DFT results

beta-HgS [F-43m], -1% uniaxial strain along [001]
functional: DFT (PBEsol)
E_strain: 0.157 meV/atom
uniaxial stress (+ tensile, − compressive): -0.205 GPa